ordered Bi2Te2.5S0.5 (Cm) / r2SCAN+D4 / frequency of the lowest-lying optic mode at the zone centre 32 cm⁻¹ / highest zone-centre vibrational frequency including the LO shift 219 cm⁻¹ / out-of-plane static relative permittivity εr 19.14
La2Ni2Te (P-6m2) / r2SCAN+rVV10 / total magnetic moment per atom 0.00 μB per atom